Simulation summary

compound, space group, case, functional, remark, result
ZrSi3C2Ge2, P3m1, at 10 GPa, DFT (LDA), -, electronic density of states near the Fermi level (within about 0.2 eV) 0.310 states/eV per atom
MoPF, P-6m2, -, PBE+D3(BJ), -, electronic density of states near the Fermi level (within about 0.2 eV) 0.805 states/eV per atom; spin polarization near the Fermi level 38.24 %; max. atomic spin moment ms 0.447 Bohr magnetons
tungsten niobium telluride WNbTe4, -, ultrathin sheet, DFT-PBEsol, -, electronic density of states near the Fermi level (within about 0.2 eV) 0.674 states/eV per atom
tantalum carbide TaC, "P6_3/mmc, no. 194", -, DFT (r2SCAN), -, electronic density of states near the Fermi level (within about 0.2 eV) 0.404 states/eV per atom; average electron speed at the Fermi level 6.598 10⁵ m/s
ordered Si0.5Sn0.5, "P2/c, no. 13", -, DFT (LDA), -, electronic density of states near the Fermi level (within about 0.2 eV) 0.450 states/eV per atom; average electron speed at the Fermi level 9.280 10⁵ m/s
Al3BSb4, "Pmm2, no. 25", at 3 GPa, optB88-vdW, -, electronic density of states near the Fermi level (within about 0.2 eV) 0.298 states/eV per atom
gold germanide Au2Ge, "P6_3/mmc, no. 194", on the lattice of Au2In, DFT (LDA), -, electronic density of states near the Fermi level (within about 0.2 eV) 0.302 states/eV per atom
ClCoO, -, ultrathin sheet, AM05, doubtful, electronic density of states near the Fermi level (within about 0.2 eV) 0.262 states/eV per atom